DFT results

trigonal PbLaCsF$_{6}$ (space group P3), neutral point defect $\mathrm{La_{i}}$, 27-atom host supercell
functional: DSH
calculated largest E$_{g}$ near the Fermi energy: 3.668 eV

monoclinic Zn$_{2}$Cd$_{2}$Se$_{3}$Te (space group C2)
functional: DD-PBE0
calculated largest E$_{g}$ near the Fermi energy: 1.659 eV
calculated energy separation between the highest filled and lowest empty states: 1.659 eV